Simulation summary

Formula; Space group; Case; Functional; Remark; Result; experiment
AsTeCl; -; sheet; LDA; -; calculated smallest direct gap 2.084 eV; -
MgCd3SeTe3; P3m1; -; MN15-L; -; "onset of strong absorption (10 per μm) 2.792 eV; reflectance at 589 nm 23.91 %; refractive index at 589 nm 2.906; extinction coefficient at 589 nm 0.147; refractive index at 193 nm 1.754; extinction coefficient at 193 nm 2.126"; -
TaCo₃; P6₃/mmc, no. 194; -; HISS; -; density of states within about 0.2 eV of the Fermi level 0.428 states/eV per atom; -
CdHg2S2Se; Cmc21; at 1.5 GPa; PBEsol; -; volume 25.8 Å³/atom; -
ZrGe₂O₆; P3̄1m, no. 162; -; rigid-ion Morse (force field); -; "shear modulus (Hill average) 150.5 GPa; Young's modulus (Hill average) 379.8 GPa; elastic constant C11 485.9 GPa; elastic constant C12 173.4 GPa; elastic constant C13 175.7 GPa; elastic constant C33 385.2 GPa"; -
HfSn2S6; P-31m; -; LDA; doubtful: it includes the strain energy of another functional's geometry; formation energy -0.83 eV/atom; -
MgCd₃TeSe₃; Cm, no. 8; -; PBEsol; -; hole mass (harmonic mean over directions) 0.271 m_e; -
monoclinic diarsenic tritelluride; -; +1% uniaxial strain along [001]; r2SCAN+D3(BJ); -; mean electron effective mass 0.13 m_e; unstrained As2Te3 (C2/m): electron mass = 0.36 m_e (300 K)
CuHg₂GaS₄; Ama2, no. 40; -; rSCAN; doubtful: it includes the strain energy of another functional's geometry; energy relative to the I-4 order 16.16 meV/atom; -
Zr₂Cu₂GeSiSb₂; P4̄m2, no. 115; -; r²SCAN; -; bulk modulus 108 GPa; -
AuAlTi₂O₆; P4/mmm, no. 123; at 3 GPa; r²SCAN; -; change in volume -1.500 %; -
LiAgBa₂Te₂F₂; P4̄m2, no. 115; -; r²SCAN; -; volume 24.9 Å³/atom; -